| Crystal | Symmetry | Theory | E_f [eV atom⁻¹] |
|---|---|---|---|
| AgBa3Cu | C2/m | r2SCAN+rVV10 | -0.07 |
| Sc7Ni3 | P63mc | r2SCAN | -0.26 |